DFT results

gas-phase dissociative ionization e⁻ + SeH(OMe) → Se(OMe)⁺ + H + 2 e⁻ | PBE0-D3(BJ)//ωB97X-D3(BJ) (remark: not checked against measurements) | thermochemical threshold energy at 0 K 11.56 eV
gallium nitride (GaN), interstitial tungsten atom, μ_tot(q = +2) = 2 μB, μ_tot(q = +1) = 1 μB, q = +2 in a metastable atomic configuration | DFT-r2SCAN (remark: the carrier changes its orbital on the way; such barriers missed their lab check, and real ones can be far lower) | classical capture barrier from the configuration-coordinate curves (electron capture at charge +2) 0.00 eV | Marcus capture barrier (electron capture at charge +2) 0.01 eV | Marcus capture barrier (hole capture at charge +1) 0.15 eV
ordered Hf0.5Zr0.5O2 [No. 7], interstitial carbon atom, ordered alloy, lowest-energy configuration along the migration path | DFT-r2SCAN (remark: a rival form or path lies close; not checked against measurements) | relaxation volume (charge -2, Fermi level at the valence band top) 11.6 Å³ | relaxation volume (charge -2, Fermi level at the conduction band bottom) 7.5 Å³
a-In–Ga–Zn–O with cation ratio In:Ga:Zn = 2:2:1, O atom (bonded to 3 In and 1 Zn at 1.95 to 2.24 Å), pristine structure from quench run 3 | LAK on r2SCAN geometries (remark: such values missed their lab check; a learned potential made the glass) | quadrupole coupling C_Q of ¹⁷O -1.82 MHz
SiO2 with an amorphous structure, reaction Si-O + NH3 → Si-NH2 + H-O of one molecule with one Si-O bond, at the saddle point, for one site chosen for a low-lying TS (bond length 1.63 Å, attacked Si neighbors: 4 O, leaving O neighbors: 2 Si, Si–O–Si angle: 143°) | r2SCAN+rVV10 (remark: a learned potential made the glass) | Bader charge of the attacked Si 3.23 e | Bader charge of the leaving O -1.52 e | Bader charge of the molecule's N -1.52 e | Bader charge of the transferred H 0.57 e
unimolecular decomposition of SnF4(C2H4)(g) to SnF3(C2H4)(g) and F(g) | B2GP-PLYP-D3(BJ)//ωB97X-D3(BJ) (remark: not checked against measurements) | bond dissociation energy at 0 K 4.49 eV
β-Si3N4(0001) with F and NH coverages of 6.0 and 6.0 nm⁻², respectively, reaction Si* + F* + Hacac(g) → Si(acac)* + HF(g) at a top Si atom (originally bonded to 3 N and 1 F), in-plane supercell area: 1.50 nm2 | HSE06-D3(BJ)//r2SCAN+rVV10 (remark: not checked against measurements) | reaction energy of the ligand's uptake 0.48 eV
zirconium disilicide (ZrSi2) [No. 63], boron substitutional on silicon, Si (4c), 1NN: Si, 2.60 Å | DFT-r2SCAN | relaxation volume (216-site supercell) -7.1 Å³ | distance from the defect atom to the nearest Si atom 2.45 Å | Bader charge of the B defect atom -0.87 e
layered hexagonal (held flat) AlN with Mg on 8.33% of the cation sites and Si on 8.33% of the cation sites, stress-free, one quasi-random Al40Mg4Si4N48 cell | DFT (LDA) (remark: not checked against measurements) | lattice constant a 3.284 Å | lattice constant c 4.100 Å
cleavage of iodine from surface-bound SiHI3, with SiHI2 and I both staying adsorbed, on CoSi2(111) terminated by silicon | harmonic transition-state theory on RPBE//rev-vdW-DF2 (remark: the reactant is unbound in this method, so this means little) | log10 of the forward rate constant in s⁻¹ (200 °C) 6.7 | log10 of the forward rate constant in s⁻¹ (300 °C) 7.8 | log10 of the forward rate constant in s⁻¹ (400 °C) 8.5
isolated neutral Rh–Cs atom pair, unrestricted formalism, lowest electronic state obtained | scalar-relativistic r2SCAN | net number of unpaired spins (0.35 Å apart) 0.00 | net number of unpaired spins (0.4 Å apart) 0.00 | net number of unpaired spins (0.45 Å apart) 0.00 | net number of unpaired spins (0.5 Å apart) 0.00 | net number of unpaired spins (0.6 Å apart) 2 | net number of unpaired spins (0.8 Å apart) 2
gaseous ZnCl(NC4H8), name: chloro(pyrrolidino)zinc | B2GP-PLYP-D3(BJ)//ωB97X-D3(BJ) (remark: not checked against measurements) | vertical ionization energy 8.02 eV | adiabatic ionization energy 7.60 eV | adiabatic electron affinity 0.56 eV | anion vertical detachment energy 1.79 eV
Sb_2 on clean monoclinic HfO2(-111), most favorable adsorption geometry found, cluster unreacted with the surface | r2SCAN+rVV10 (remark: this method missed its lab check) | binding energy per atom against isolated adatoms (positive if bound) 0.92 eV | energy to detach one atom as an isolated adatom 1.84 eV | binding energy per atom against free atoms (positive if bound) 2.14 eV
reaction IrF3(OH)(g) + e⁻ → IrF2(OH)⁺(g) + F⁻(g) + e⁻ | ωB97M-V//ωB97X-D3(BJ) (remark: not checked against measurements) | thermochemical threshold energy at 0 K 10.23 eV
3C-SiC (F-43m) at a substitutional B doping level of 7.6×10²⁰/cm³ (1.56% of C sites), neutral dopants arranged periodically, fixed undoped r2SCAN cell, without spin-orbit interaction | TASK on r2SCAN geometries (remark: not checked against measurements; its carriers are neither clearly free nor bound; the valence band edge is ill-defined) | theoretical mean energy of the majority-spin impurity band in the gap (above the valence band edge) 0.10 eV | theoretical bottom of the majority-spin impurity band in the gap (above the valence band edge) 0.03 eV | theoretical top of the majority-spin impurity band in the gap (above the valence band edge) 0.19 eV | filling of the majority-spin impurity band in the gap 98 % | share on B of the majority-spin impurity band in the gap 13 % | share on B's neighbors of the majority-spin impurity band in the gap 12 %
aqueous cleavage of the Sn-O bond of Sn(OH)3-OGa(OH)2(H2O) (a cluster model of an oxide of In, Ga, Zn or Sn, such as IGZO or ITO) by water, hydrolysis pathway, in pure water, 3 extra water molecules treated explicitly | ωB97M-V/SMD//B3LYP-D4 (remark: this method missed its lab check; the metal has fewer neighbors than in many solids, so may react far more easily than its film; the metal may hold too few waters; ωB97M-V's barriers on metals are below measured ones; forms with a further bridge, which can be much lower, were left out) | gas-phase electronic part of the Gibbs energy barrier at 25 °C 50.0 kJ/mol | continuum solvation part of the Gibbs energy barrier at 25 °C -2.5 kJ/mol | zero-point part of the Gibbs energy barrier at 25 °C -3.1 kJ/mol | thermal enthalpy part of the Gibbs energy barrier at 25 °C -1.9 kJ/mol | entropic (-TΔS) part of the Gibbs energy barrier at 25 °C 3.2 kJ/mol
niobium (Nb) [No. 229], F substituting for Nb in an off-center position | LAK + defect scattering theory | residual resistivity in the dilute limit 6.47 μΩ cm per at.%
C2H4(ads) → 2 CH2(ads) on RuAl(100) with Al termination | harmonic transition-state theory on rev-vdW-DF2 (remark: this method missed its lab check on barriers) | log10 of the forward rate constant in s⁻¹ (200 °C) -8.7 | log10 of the forward rate constant in s⁻¹ (300 °C) -4.8 | log10 of the forward rate constant in s⁻¹ (400 °C) -2.0 | log10 of the backward rate constant in s⁻¹ (300 °C, per site at unit coverages) 1.0 | log10 of the reaction probability per collision from the gas (300 °C) -13.3
iridium (Ir) [No. 225], substrate-free layer, 1.09 nm thick, parallel to the (110) plane, slab of 8 atomic layers, ordered H adlayer (9.5 atoms/nm²) on the top surface | PBEsol on rescaled r2SCAN geometries | density of states at the Fermi level (per atom of the conductor) 1.28 states/(eV atom)
reaction Ni(CH2CHCH2)2(g) + 2 SiH2I2(g) → NiSi2(s) + 3 C2H2(g) + 4 H2(g) + 2 I2(g), per Ni(CH2CHCH2)2 consumed | rev-vdW-DF2 (remark: this method missed its lab check, putting depositions too far uphill) | electronic reaction energy 7.47 eV | reaction free energy with each gas at 1 bar (200 °C) 3.14 eV | reaction free energy with each gas at 1 bar (300 °C) 2.38 eV | reaction free energy with each gas at 1 bar (400 °C) 1.61 eV
hydroxylated wurtzite ZnO(0001), OH_br density = 5.6 nm⁻² (br = bridging), reaction O-H* + ZrCp(NMe2)3 → O-Zr(C5H5)(NMe2)2* + HNMe2 (first ligand exchange), 1.08 nm² simulation cell | transition-state theory on rev-vdW-DF2//r2SCAN+rVV10 (remark: r2SCAN+rVV10 missed its lab check on barriers; other bonds change too; the polar slab has an unscreened field) | log10 of the rate constant of crossing the barrier in s⁻¹ (from the adsorbed state, 100 °C) 10.1 | log10 of the rate constant of crossing the barrier in s⁻¹ (from the adsorbed state, 200 °C) 10.6 | log10 of the rate constant of crossing the barrier in s⁻¹ (from the adsorbed state, 300 °C) 11.0 | log10 of the rate constant of crossing the barrier in s⁻¹ (from the adsorbed state, 400 °C) 11.2
formation of surface-bound Al(CH3CH(CH2)CH3)F and CH3CH(CH2)CH3 species from adsorbed Al(CH3CH(CH2)CH3)2F on the (110) face of CoAl terminated by aluminum and cobalt | optB88-vdW//rev-vdW-DF2 (remark: this method puts whole depositions too far uphill) | reaction energy (each species adsorbed separately) -0.19 eV
glassy InGaZnO4, Zn atom (with a share of the trapped electrons; neighbours O at 2.02, 2.05, 2.11 and 2.43 Å; nearest metal In at 2.69 Å; 2.67 Å from the defect) at interstitial H (charge -1; as a hydroxyl; nearest metals Ga at 2.3 Å, Ga at 2.4 Å, Ga at 2.7 Å, Zn at 2.7 Å and Zn at 2.7 Å) | LAK ΔSCF on r2SCAN geometries (remark: not checked against measurements; a learned potential made the glass; the structure isn't a minimum in HSE06; it may ionize in a larger cell; metals trap two of the electrons, and in HSE06 such forms are almost never as stable as charge +1; includes a lasting rearrangement of the glass; without the cell's charged background, about 0.2 eV higher per unit of positive charge) | core-level Zn 2p binding-energy shift (relative to its element's mean in the defect-free film) -0.10 eV
amorphous ternary oxide containing gallium and zinc in a mole ratio of 2 to 1, Zn atom (bonded to 5 O; 3.44 Å from the defect) at an O vacancy holding one H (charge -1; as H on metal; the missing O was bonded to 3 Ga; nearest metals Ga at 1.8 Å, Ga at 2.4 Å, Ga at 2.5 Å, Ga at 2.6 Å and Zn at 3.0 Å) | HSE06 on r2SCAN geometries (remark: such values missed their lab check; a learned potential made the glass; metals trap two of the electrons, and in HSE06 such forms are almost never as stable as charge +1) | quadrupole coupling C_Q of ⁶⁷Zn 27.7 MHz